Simulation summary

1. CdZnSSe [P3m1], P = 4 GPa: Stillinger-Weber (force field) (remark: without LO-TO splitting) top optical phonon 447 cm-1